[r²SCAN] Sr10MgRu4O20 (I4/m): n-type DOS effective mass = 8.7 m_0, Nc at 300 K = 6.5e+20 cm^-3, energy of the next same-spin conduction band above the lowest conduction band = 0.13 eV, effective hole mass = 8.3 m_0, density of states effective mass of holes = 10 m_0, NV (300 K) = 8.2e+20 cm^-3
[r²SCAN+rVV10] Li2Pd(OH)6 (P-3): volume per atom = 7.2 A^3/atom
[r²SCAN] TaAu5 (C2/m): orbital-resolved DOS at EF for Ta 5d (eV⁻¹ per Ta atom) = 1.25, orbital-resolved DOS at EF for Au 5d (eV⁻¹ per Au atom) = 0.10
[r²SCAN] titanium monoaluminide (Pmma) (remark: metallic, and in good metals electrons carry most of the heat): electronic heat conductivity λe at 300 K by the Wiedemann–Franz–Lorenz law = 25 W/m·K, Pugh's ratio B/G = 2.42, longitudinal sound velocity = 6.82 km/s, shear sound velocity = 3.52 km/s, average elastic wave velocity vm = 3.94 km/s, Debye temperature = 464 K, κL,min = 1.2 W/m·K